DFT results

| compound | symmetry | functional | remark | energy of mixing from SrCaCl4 and SrMgCl4 in the Cmmm structure [meV/atom] |
|---|---|---|---|---|
| CaCl$_8$MgSr$_2$ | Immm, orthorhombic | TPSSh | doubtful: it includes the strain energy of another functional's geometry | 1.904 |